Calculated properties

crystal, space group, case, method, density of states within about 0.4 eV of the Fermi level [states/eV per atom]
Mo6Nb5Ti, Immm, "neutral point defect V_Nb (site 3 of 3), 24-atom host supercell", r2SCAN+SOC, 0.934